r2SCAN+rVV10//rev-vdW-DF2 run on Ru(dmpd)2 adsorbed on Ru(10-15) precovered with 1.2 dmpd per nm², 1.69 nm² cell, dmpd: 2,4-dimethylpentadienyl (remark: the same calculation in rev-vdW-DF2 missed its lab check on clean surfaces; an adsorbed state may be short-lived) finished: adsorption energy (negative if bound) = -3.63 eV, change in adsorption energy from the clean surface (positive if weaker) = 1.71 eV